{"compound": "Cu2ZnSiTe4", "space_group": "I-4", "method": "r2SCAN with spin-orbit coupling", "spin splitting at the conduction edge in r2SCAN [meV]": 3, "Rashba coefficient of the conduction edge in r2SCAN [eV Å]": 0.26, "share of the conduction edge's spins on one axis in r2SCAN [%]": 69, "overall share of the conduction edge's spins on one axis in r2SCAN [%]": 35, "valley splitting of the valence edge in r2SCAN [meV]": 0.000}
{"compound": "LaLuO3", "space_group": "No. 161", "method": "r2SCAN with spin-orbit coupling", "spin splitting at the conduction edge in r2SCAN [meV]": 0.000, "Rashba coefficient of the conduction edge in r2SCAN [eV Å]": 0.04, "valley splitting of the valence edge in r2SCAN [meV]": 0.000}